Simulation summary

At the the Bethe-Salpeter equation for an X-ray absorption spectrum (on r2SCAN's bands) level, rhombohedral Sr2OCN2 (R-3m) shows a BSE absorption cross-section at the first C K-edge peak of 13.8 Mb.